Calculated properties

O vacancy near the amorphous SiO₂/β-Ga₂O₃(-201) interface, 1.5 Å into the amorphous SiO2 from interface 1, total charge +1, reaction: among the atoms of Si-H-Si, a step that breaks Ga-O, O-Si and Si-H and forms Ga-O, Ga-O and O-H by DFT (r2SCAN) (remark: one path at one site in one model; a more direct path may be much lower; may include a change elsewhere in the stack; only H's modes are counted; not checked against measurements) → ΔE_ZPE‡ (forward, H) -0.109 eV, ΔZPE of the forward barrier for D -0.077 eV, zero-point vibrational energy correction to the reverse activation barrier, ordinary hydrogen (¹H) -0.157 eV, ΔZPE of the reverse barrier with deuterium -0.111 eV, ZPE correction to the reaction energy (H) 0.048 eV, zero-point vibrational energy (ZPVE) correction to the energy of reaction, deuterium case 0.034 eV
regular Si-Si bond near the interface of SiO₂ on relaxed Si₀.₅Ge₀.₅(001), 0.7 Å into the Si0.5Ge0.5 from interface 2, total charge 0, reaction: Si-Si + HF → Si-F + H-Si by DFT (r2SCAN) (remark: one path at one site in one model; only H's modes are counted; not checked against measurements) → ΔE_ZPE‡ (forward, H) -0.167 eV, ΔZPE of the forward barrier for D -0.118 eV, zero-point vibrational energy correction to the reverse activation barrier, ordinary hydrogen (¹H) -0.090 eV, ΔZPE of the reverse barrier with deuterium -0.063 eV, ZPE correction to the reaction energy (H) -0.077 eV, zero-point vibrational energy (ZPVE) correction to the energy of reaction, deuterium case -0.054 eV
O-vacancy defect near the interface of an amorphous La₂O₃ film on amorphous HfO₂, 0.5 Å into the amorphous La2O3 from interface 1, total charge +2, reaction: among the atoms of H in the O vacancy + H on a nearby anion, a step that breaks La-O, La-O, La-O, La-O, La-H, Hf-O, Hf-H and O-H and forms La-H, La-O, La-O, La-O, La-H, La-H, O-H, Hf-O and Hf-H by DFT (r2SCAN) (remark: one path at one site in one model; a more direct path may be much lower; may include a change elsewhere in the stack; the reactants have a lower arrangement; only H's modes are counted; not checked against measurements) → ΔE_ZPE‡ (forward, H) -0.110 eV, ΔZPE of the forward barrier for D -0.078 eV, zero-point vibrational energy correction to the reverse activation barrier, ordinary hydrogen (¹H) -0.108 eV, ΔZPE of the reverse barrier with deuterium -0.077 eV, ZPE correction to the reaction energy (H) -0.001 eV, zero-point vibrational energy (ZPVE) correction to the energy of reaction, deuterium case -0.001 eV
a regular As-As bond near the interface of Al2O3 on As-terminated In0.5Ga0.5As(001), 1.2 Å into the In0.5Ga0.5As from interface 1, the upper As-terminated (001) face of In0.5Ga0.5As against Al2O3, total charge 0, reaction: among the atoms of As-As + HCl, a step that breaks As-As and As-H and forms As-As and As-H by DFT (r2SCAN) (remark: one path at one site in one model; a more direct path may be much lower; only H's modes are counted, with one too many at the saddle; not checked against measurements) → ΔE_ZPE‡ (forward, H) -0.099 eV, ΔZPE of the forward barrier for D -0.070 eV, zero-point vibrational energy correction to the reverse activation barrier, ordinary hydrogen (¹H) -0.103 eV, ΔZPE of the reverse barrier with deuterium -0.073 eV, ZPE correction to the reaction energy (H) 0.004 eV, zero-point vibrational energy (ZPVE) correction to the energy of reaction, deuterium case 0.003 eV